Calculated properties

| Compound | Space group | Case | Theory | Remark | Result |
|---|---|---|---|---|---|
| clean anatase TiO$_2$(101) with adsorbed NbCl$_5$ | - | molecularly adsorbed at 0.86 per nm² | ωB97M-V//r2SCAN+rVV10 | not checked against measurements; at best metastable, as a reacted form is lower in r2SCAN+rVV10 | adsorption energy E$_{ads}$ (negative = exothermic) -2.16 eV |
| CH$_3$C(CH)(CH$_3$)N* dissociation to CH$_3$C(CH)CH$_3$* + N* over the hexagonal MoSi$_2$(10-11) surface with Si termination | - | - | RPBE//rev-vdW-DF2 | not checked against measurements | Δ$_r$E for separately adsorbed species 0.22 eV |
| two-atom system of uncharged P and In in free space | - | lowest potential curve found, separated-atom asymptote set to zero | scalar-relativistic MP2 | not checked against measurements | interaction energy at a separation of 1.2 Å 46.15 eV; interaction energy at a separation of 1.3 Å 30.19 eV; interaction energy at a separation of 1.4 Å 19.52 eV; interaction energy at a separation of 1.5 Å 12.26 eV; interaction energy at a separation of 1.6 Å 7.306 eV; interaction energy at a separation of 1.8 Å 1.781 eV |
| amorphous multicomponent oxide with In, Ga and Zn cations in a mole ratio of 1:2:1 | - | Zn atom (bonded to 5 O; 3.62 Å from the defect) at an O vacancy holding one H (charge -1; as H on metal; the missing O was bonded to 1 In, 2 Ga and 1 Zn; nearest metals Ga at 1.8 Å, In at 2.0 Å, In at 2.2 Å, Zn at 2.5 Å and In at 3.2 Å) | HSE06 on r2SCAN geometries | such values missed their lab check; a learned potential made the glass; the structure isn't a minimum in HSE06; metals trap two of the electrons, and in HSE06 such forms are almost never as stable as charge +1 | ⁶⁷Zn NMR quadrupolar coupling parameter C_Q 18.9 MHz |
| SnO$_2$ (P42/mnm) at a substitutional Sb doping level of 8.6×10²⁰/cm³ (3.12% of Sn positions) | - | regularly spaced neutral dopants, constrained to the pristine r2SCAN cell, no SO coupling | r²SCAN | not checked against measurements | number of delocalised electrons contributed per dopant 1 |
| gaseous Mo(iPrCp)H2 | - | name: dihydrido(isopropylcyclopentadienyl)molybdenum | ωB97X-D3(BJ) | - | Mo Hirshfeld charge 0.40 e; Hirshfeld charge on the isopropylcyclopentadienyl ligand 0.00 e; Hirshfeld partial charge of each terminal H ligand at the Mo center -0.20 e; Hirshfeld spin on Mo 2.67; Hirshfeld spin population on the isopropylcyclopentadienyl ligand 0.25; Hirshfeld spin density on each terminal H of the central Mo atom 0.04 |
| Ti-doped polar orthorhombic Hf$_{0.5}$Zr$_{0.5}$O$_2$ (Pca2₁) with Ti on 6.25% of cation sites | - | (001) thin film, in-plane biaxial strain -2%, one Hf$_{15}$Zr$_{15}$Ti$_2$O$_{64}$ quasirandom supercell, homogeneous ferroelectric switching with the path passing through the tetragonal polymorph | GGA-PBEsol | the same calculation in r2SCAN+rVV10 missed its lab check; real films switch at far lower fields | intrinsic switching field from the maximum slope of the energy path, forward 13.9 MV/cm; E$_c$,int from the path's maximum slope, backward direction 15.4 MV/cm |
| amorphous InGaZnO4 of low density (5.24 g/cm³) | - | Zn atom (bonded to 5 O at 1.91 to 2.21 Å), defect-free, quenched sample 1 | r2SCAN with semicore states | such values missed their lab check; a learned potential made the glass | ⁶⁷Zn NMR quadrupolar coupling parameter C_Q -28.3 MHz |
| aqueous cleavage of the Si-F bond of Si(OSiH3)3-F (a cluster model of fluorinated SiO2) by water (helped by NH4⁺) | - | extra explicit waters: 3, etchant: 1 M, mechanism: associative | ωB97M-V/SMD//B3LYP-D4 | this method missed its lab check | gas-phase electronic energy term in the Gibbs free energy barrier ΔG‡ at 25 °C 8.3 kJ mol⁻¹; ΔΔG‡_solv (continuum model, 25 °C) -2.1 kJ mol⁻¹; zero-point vibrational energy (ZPVE) contribution to the Gibbs energy of activation at 25 °C 11.1 kJ mol⁻¹; thermal enthalpy correction to ΔG‡ (excluding ZPE) at 25 °C -5.4 kJ mol⁻¹; entropic component of the activation free energy (−TΔS, 25 °C) 68.9 kJ mol⁻¹ |
| reaction MoH2Cp2* + H* → MoHCp2* + H2* on Mo(110) | - | - | optB88-vdW//rev-vdW-DF2 | the same calculation in rev-vdW-DF2 missed its lab check; only an estimate, as no saddle converged | transition-state energy relative to the separately adsorbed reactants 1.50 eV |
| amorphous multicomponent oxide with In, Ga and Zn cations in a mole ratio of 2:1:3 | - | In atom (bonded to 5 O at 2.09 to 2.18 Å) (the lower in coupling of 2 such), non-defective cell, melt-quench realization 2 | LAK on r2SCAN geometries | such values missed their lab check, which had only other elements; a learned potential made the glass | C_Q(¹¹⁵In) 188 MHz |
| gaseous SeH⁻ | - | singlet, anion of: selenium monohydride | ωB97X-D3(BJ) | - | Se Hirshfeld charge -0.94 e; H Hirshfeld charge -0.06 e |
| TiGeSb | P4/nmm | r2SCAN structure | HSE06 + Boltzmann transport with a constant mean free path | the same calculation in r2SCAN missed its lab check; so anisotropic that a polycrystal's value can lie far from the mean | apparent carrier conc. n$_{Hall}$ at 295 K (from magnitude of avg. R$_H$) 1.82 ×10²² cm⁻³; ratio of Hall mobility to mean free path (in nm) at 295 K 2.04 cm² V⁻¹ s⁻¹ |
| formation of AlBr$_2$* and N(CH$_3$)$_2$* from Al(N(CH$_3$)$_2$)Br$_2$* on the Al$_3$Ta(110) surface terminated by aluminum | - | - | optB88-vdW//rev-vdW-DF2 | this method puts whole depositions too far uphill | Δ$_r$E for separately adsorbed species 0.63 eV |
| a 4-atom Mo cluster on α-cristobalite SiO2(101) with 4.9 Si-H per nm² | - | - | r2SCAN+rVV10 | this method missed its lab check; reactions weren't searched for, so a lower one may exist | energy of the configuration with broken surface bonds relative to the lowest-energy intact one -2.23 eV |
| Cu | Fm-3m | He interstitial migration | PBEsol + harmonic transition-state theory on rescaled r2SCAN geometries and vibrations | not checked against measurements; rough, as the barrier is comparable to kT; most of the impurity would be trapped at vacancies, so a measured diffusivity would be lower | log10 diffusivity (m²/s, T = 100 °C) -7.4; log10 diffusivity (m²/s, T = 400 °C) -7.1; log10 diffusivity (m²/s, T = 800 °C) -7.0; effective activation energy of diffusivity, −k$_B$ d(ln D)/d(1/T), at 400 °C 0.05 eV; log10 of the diffusion pre-exponential factor D$_0$ (m²/s) at 400 °C -6.7 |
| two-atom system of uncharged He and Ti in free space | - | lowest electronic state found, classical scattering, repulsive part of the potential, vs. center-of-mass energy | scalar-relativistic CCSD(T) | not checked against measurements | momentum-transfer cross section at 100 eV 1.24 Å²; momentum-transfer cross section at 300 eV 0.575 Å²; momentum-transfer cross section at 1000 eV 0.215 Å²; momentum-transfer cross section at 3000 eV 0.0674 Å² |
| H loss from IrO$_2$H$_2$⁺ to give IrO$_2$H⁺ in the gas phase | - | - | ωB97M-V//ωB97X-D3(BJ) | not checked against measurements; unsure, as CCSD(T) disagrees | dissociation energy at 0 K 3.39 eV |
| reaction NiCp2* + O* → Ni(cyclo[CCHCHCHCH])(Cp)* + OH* on Ni(111) | - | - | RPBE//rev-vdW-DF2 | this method puts whole depositions too far uphill | Δ$_r$E for separately adsorbed species -1.03 eV |
| polar orthorhombic (Pca21) Hf0.5Zr0.5O2 with uncompensated vacancies on 1.56% of the O sites | - | (001) film at -2% biaxial strain, one quasi-random Hf16Zr16O63 cell, uniform polarization reversal with oxygen crossing the cation planes, through Pbcm | GGA-PBEsol | not checked against measurements | switching barrier E$_b$ 123.5 meV per formula unit; energy of the switched state relative to the initial state, with the dopant sites unchanged 0.0 meV per formula unit; spontaneous polarization P$_s$ (half the switched charge along c) 65.3 μC/cm² |
| Ce-doped Pca21 HfO$_2$, 12.5% of cation sites, with (100)-layered dopants occupying adjacent cation planes in sequence | - | at zero stress, Hf$_{28}$Ce$_4$O$_{64}$ supercell without domain walls, tensor axes: 1 long axis, 3 along P (P = 0 in fluorite) | GGA-PBEsol | not checked against measurements | C$_{11}$ 359 GPa; C$_{22}$ 375 GPa; C$_{33}$ 357 GPa; C$_{23}$ 127 GPa; C$_{13}$ 116 GPa; C$_{12}$ 151 GPa |
| monoclinic (P21/c) Hf0.5Zr0.5O2 with Y on 12.5% of the cation sites, Ce on 6.25% of the cation sites and compensating vacancies on 3.12% of the O sites | - | stress-free, one quasi-random Hf13Zr13Y4Ce2O62 cell | r²SCAN | not checked against measurements; the monoclinic phase is strongly distorted | computed E$_g$ (counting any defect levels) 2.2 eV |
| CH$_2$NC* + O* → CHNC* + OH* step on the (0001) surface of Co | - | - | rev-vdW-DF2 | not checked against measurements | Δ$_r$E for separately adsorbed species 0.31 eV |
| RuSc$_3$C$_4$ | Immm | r2SCAN-optimized geometry with lattice parameters a < b < c | r2SCAN with spin–orbit coupling | the lattice has imaginary phonons at 295 K in one or more functionals | ρ₀λ product along a (constant mean free path approximation) 23.7 ×10⁻¹⁶ Ω m²; resistivity–mean free path product for transport along b, constant-λ approximation 15.6 ×10⁻¹⁶ Ω m²; product of bulk resistivity and electron mean free path for current along c, with constant mean free path 72.1 ×10⁻¹⁶ Ω m²; ρλ product (constant mean free path, from the direction-averaged conductivity) 24.9 ×10⁻¹⁶ Ω m² |